* monolayer SnSe2 on a polar monolayer of CuBiP2Se6, √3×√3 on 1×1 cells, rotated by 30°, the polar layer strained to fit, as the polar layer's dipole switches from away from SnSe2 to toward it: HSE06-D3(BJ) on r2SCAN+rVV10 geometries (remark: not checked against measurements; probably too large, from the D3 term) change in energy -1.81 meV/Å²